Computed values

r2SCAN predicts that a (100)-oriented orthorhombic CaO2 surface [#33] (O termination above Ca, from the bulk band edges) has an electron affinity χ of 0.9 eV.